Computed values

| crystal | system | method | remark | result |
|---|---|---|---|---|
| amorphous In-Ga oxide (In:Ga = 1:5) | Ga atom (bonded to 4 O; 3.22 Å from the defect) at an O vacancy (charge +2; the missing O was bonded to 1 In and 2 Ga; nearest metals Ga at 1.7 Å, Ga at 2.3 Å, In at 2.5 Å, Ga at 3.0 Å and Ga at 3.2 Å) | r²SCAN | such values missed their lab check; a learned potential made the glass | quadrupole coupling C_Q of ⁷¹Ga -19.6 MHz; field-gradient asymmetry η 0.86 |
| amorphous Ga-Zn oxide (Ga:Zn = 5:1) | Ga atom (bonded to 4 O; 2.15 Å from the defect) at an O vacancy (charge +2; the missing O was bonded to 2 Ga and 1 Zn; nearest metals Ga at 2.1 Å, Ga at 2.5 Å, Zn at 2.6 Å, Ga at 2.9 Å and Ga at 3.3 Å) | r²SCAN | such values missed their lab check; a learned potential made the glass; includes a lasting rearrangement of the glass | quadrupole coupling C_Q of ⁷¹Ga -8.1 MHz; field-gradient asymmetry η 0.81 |
| amorphous Ga-Zn oxide (Ga:Zn = 2:1) | Ga atom (bonded to 4 O; 3.21 Å from the defect) at an O vacancy holding one H (charge -1; as H on metal; the missing O was bonded to 2 Ga and 1 Zn; nearest metals Ga at 1.4 Å, Zn at 1.8 Å, Ga at 2.2 Å, Ga at 3.1 Å and Ga at 3.2 Å) | LAK on r2SCAN geometries | such values missed their lab check; a learned potential made the glass; metals trap two of the electrons | quadrupole coupling C_Q of ⁷¹Ga -14.7 MHz |